Simulation summary

Task: estimate the HSEsol result for MnCoPd2Ni8 (space group P-1, no. 2) (remark: doubtful: it includes the strain energy of another functional's geometry).
Answer: energy of mixing from CoPdNi4 and MnPdNi4 in the C2/m structure -16.53 meV/atom